DFT results

At the r2SCAN ΔSCF on r2SCAN+rVV10 geometries level, a P atom (bonded to 4 W of the surface) of reacted PCl3 (split into P (on W) and 3 × Cl (on W)) on bare W(110) surface (adsorbate coverage of 0.88 per nm²) (remark: not checked against measurements; other products may be lower) shows a XPS chemical shift of P 2p3/2 vs. P bonded to 3 Cl in PCl₃(g) (adsorbate-free surface work function added) of -6.81 eV, an initial-state P 2p3/2 binding energy shift (vs. P bound to 3 Cl in gaseous PCl₃, work function of the adsorbate-free surface added) of -3.12 eV and a final-state (FS) term of the P 2p3/2 CLS (ref. P bound to 3 Cl in PCl₃ gas, adsorbate-free surface WF added) of -3.69 eV.